Simulation summary

At the hybrid DFT (HSE06) level, the boron–fluorine complex (B_{C}–F_{C}) in 4H-silicon carbide (4H polytype, charge +1, spin 1/2, on the quasi-cubic site of C and the quasi-cubic site of C, about C1 symmetry, nucleus: Si with 3 C at 1.84 to 1.86 Å, with the most spin) (remark: this charge is never the stable one) shows an integrated spin magnetization in the atom's Voronoi volume of 0.328 electrons, an integrated s spin density inside the atomic PAW sphere of 0.021 electrons, a site-projected net spin of p character (PAW sphere) of 0.133 electrons and a N_d↑ − N_d↓ in the atom's PAW sphere of 0.003 electrons. According to LAK on r2SCAN geometries, an O atom (bonded to 2 In and 1 Zn; 3.89 Å from the defect) at an O vacancy holding one H (charge +1; as H on metal; the missing O was bonded to 1 In and 3 Zn; nearest metals Zn at 1.9 Å, In at 2.1 Å, Zn at 2.3 Å, Zn at 2.8 Å and Zn at 3.2 Å) in amorphous In-Zn oxide (In:Zn = 1:3) (remark: such values missed their lab check; a learned potential made the glass; the sign means little, as η is near 1) has a C_Q (e²qQ/h) of ¹⁷O of 3.52 MHz. According to r2SCAN-D4//ωB97X-D3(BJ), the reaction SiH3O(g) → Si(O)H2(g) + H(g) (parent molecule: siloxy radical) (remark: not checked against measurements) has a bond cleavage energy at 0 K of 1.39 eV. At the optB88-vdW//r2SCAN+rVV10 level, HfCl4 adsorbed on a full inhibitor layer of butylphosphonic acid (bound by BuPO3H2 + H* → PC4H10O3* + H2; 5.1 per nm²) on silicon (100) surface, 2×1 dimer reconstruction, with one hydrogen atom on each dimer atom (1.18 nm² supercell) (remark: not checked against measurements) shows an adsorption energy for molecular (undissociated) adsorption, negative if favorable of -0.57 eV. At the transition-state theory on r2SCAN+rVV10 level, the reaction C3H9Si* + H2O → C3H10OSi + H* at a full inhibitor layer of hexamethyldisilazane (bound by SiMe3(NHSiMe3) + H* → SiC3H9* + SiC3H11N; 2.5 per nm²) on amorphous HfO2 with 6.7×10¹⁴ OH/cm² (surface cell area 1.19 nm², p = 10 Pa) (remark: this method missed its lab check on layers' densities and losses; one patch of a glass that a learned potential made; with estimated vibrations) shows a log10(ν / s⁻¹) of the reaction out of the adsorbed state at 250 °C of 12.4 and a log10 of the rate constant from the adsorbed state in s⁻¹ at 250 °C of -7.5. At the PW6B95-D3(BJ)//ωB97X-D3(BJ) level, the product complex of the gas-phase silylation RhCl(CO)2 + Si2H6 → Rh(SiH3)(CO)2 + SiH3Cl (singlet) (remark: not checked against measurements) shows an enthalpy change from the free reactants at 298 K of -133.5 kJ/mol. At the rev-vdW-DF2 level, a parallel bilayer of MoSe2 in AbA BcB stacking (sites lettered from the bottom, anions in capitals, doped by two symmetric gates, carriers at 300 K, atoms held fixed) (remark: not checked against measurements) shows a share of the doped holes in layer 1 from the bottom at p_2D = 3×10¹³ cm⁻² of 0.47, a share of the doped holes in layer 2 from the bottom at p_2D = 3×10¹³ cm⁻² of 0.53, a share of the doped holes in layer 1 from the bottom at p_2D = 1×10¹³ cm⁻² of 0.47, a share of the doped holes in layer 2 from the bottom at p_2D = 1×10¹³ cm⁻² of 0.53, a share of the doped holes in layer 1 from the bottom at p_2D = 0.3×10¹³ cm⁻² of 0.47 and a share of the doped holes in layer 2 from the bottom at p_2D = 0.3×10¹³ cm⁻² of 0.53. According to rev-vdW-DF2//r2SCAN+rVV10, the ligand transfer F* + Sn(acac)2 → acac* + SnF(acac), which hands acac to a top Al atom (originally bonded to 3 O and 3 F) on fluorinated α-Al2O3(0001), with 15.3 F per nm² (1.37 nm² cell) (remark: not checked against measurements) has an adsorption energy before reaction (negative if bound) of -0.56 eV and a ΔE_r from isolated reactants to desorbed products of 1.36 eV.